DFT results

[r²SCAN+U] tetragonal MgFeCrO4 (P4_122), at 600 K: lattice thermal conductivity within one 100 nm grain (a) = 6.4 W/(m K), lattice thermal conductivity within one 100 nm grain (b) = 6.4 W/(m K), lattice thermal conductivity within one 100 nm grain (c) = 7.0 W/(m K)
[r2SCAN] Sc2CrTeO8 (Cmmm), at 300 K: lattice thermal conductivity within one 100 nm grain (a) = 11 W/(m K), lattice thermal conductivity within one 100 nm grain (b) = 8.4 W/(m K), lattice thermal conductivity within one 100 nm grain (c) = 14 W/(m K)
[r2SCAN] monoclinic CaGe(PO4)2 (C2/c), at 600 K: lattice thermal conductivity within one 100 nm grain (a) = 1.6 W/(m K), lattice thermal conductivity within one 100 nm grain (b) = 2.9 W/(m K), lattice thermal conductivity within one 100 nm grain (c) = 2.0 W/(m K)
[r²SCAN+rVV10] orthorhombic K2LiInAs2 (Cmce), at 300 K: lattice thermal conductivity within one 100 nm grain (a) = 1.8 W/(m K), lattice thermal conductivity within one 100 nm grain (b) = 0.78 W/(m K), lattice thermal conductivity within one 100 nm grain (c) = 1.7 W/(m K)
[r2SCAN] triclinic BaBiO(AsO4) (P-1), at 300 K: lattice thermal conductivity within one 100 nm grain (a) = 1.7 W/(m K), lattice thermal conductivity within one 100 nm grain (b) = 2.1 W/(m K), lattice thermal conductivity within one 100 nm grain (c) = 1.5 W/(m K)
[r2SCAN] MgScRhO4 (Imma), at 600 K: lattice thermal conductivity within one 100 nm grain (a) = 8.9 W/(m K), lattice thermal conductivity within one 100 nm grain (b) = 11 W/(m K), lattice thermal conductivity within one 100 nm grain (c) = 7.2 W/(m K)
[r2SCAN] monoclinic Y3ONS2 (C2/m), at 600 K: lattice thermal conductivity within one 100 nm grain (a) = 2.3 W/(m K), lattice thermal conductivity within one 100 nm grain (b) = 4.1 W/(m K), lattice thermal conductivity within one 100 nm grain (c) = 1.9 W/(m K)
[r²SCAN+rVV10] orthorhombic BaSrMnS3 (Pnma), at 600 K: lattice thermal conductivity within one 100 nm grain (a) = 0.66 W/(m K), lattice thermal conductivity within one 100 nm grain (b) = 1.2 W/(m K), lattice thermal conductivity within one 100 nm grain (c) = 0.67 W/(m K)
[r²SCAN+rVV10] orthorhombic AuAlSe2 (Ibam), at 300 K: lattice thermal conductivity within one 100 nm grain (a) = 2.4 W/(m K), lattice thermal conductivity within one 100 nm grain (b) = 0.68 W/(m K), lattice thermal conductivity within one 100 nm grain (c) = 4.7 W/(m K)
[r2SCAN] MgP2 (Pna21), at 600 K: lattice thermal conductivity within one 100 nm grain (a) = 2.8 W/(m K), lattice thermal conductivity within one 100 nm grain (b) = 3.2 W/(m K), lattice thermal conductivity within one 100 nm grain (c) = 4.1 W/(m K)
[r2SCAN] δ′-SrSiO3, at 300 K: lattice thermal conductivity within one 100 nm grain (a) = 1.9 W/(m K), lattice thermal conductivity within one 100 nm grain (b) = 1.8 W/(m K), lattice thermal conductivity within one 100 nm grain (c) = 1.8 W/(m K)
[r2SCAN] rhombohedral Mg3TeO6 (R3), at 600 K: lattice thermal conductivity within one 100 nm grain (a) = 4.1 W/(m K), lattice thermal conductivity within one 100 nm grain (b) = 4.1 W/(m K), lattice thermal conductivity within one 100 nm grain (c) = 3.8 W/(m K)
[r2SCAN] tetragonal CdP2 (I4_122), at 600 K: lattice thermal conductivity within one 100 nm grain (a) = 1.2 W/(m K), lattice thermal conductivity within one 100 nm grain (b) = 1.2 W/(m K), lattice thermal conductivity within one 100 nm grain (c) = 2.3 W/(m K)
[r²SCAN+rVV10] orthorhombic Ba2BiMnS5 (Cmc2_1), at 300 K: lattice thermal conductivity within one 100 nm grain (a) = 1.7 W/(m K), lattice thermal conductivity within one 100 nm grain (b) = 0.50 W/(m K), lattice thermal conductivity within one 100 nm grain (c) = 0.58 W/(m K)
[r2SCAN] calcite-type AlBO3, at 600 K: lattice thermal conductivity within one 100 nm grain (a) = 16 W/(m K), lattice thermal conductivity within one 100 nm grain (b) = 16 W/(m K), lattice thermal conductivity within one 100 nm grain (c) = 14 W/(m K)
[r²SCAN+U] tetragonal CdMn2O4 (I4_1/amd), at 600 K: lattice thermal conductivity within one 100 nm grain (a) = 4.7 W/(m K), lattice thermal conductivity within one 100 nm grain (b) = 4.7 W/(m K), lattice thermal conductivity within one 100 nm grain (c) = 2.0 W/(m K)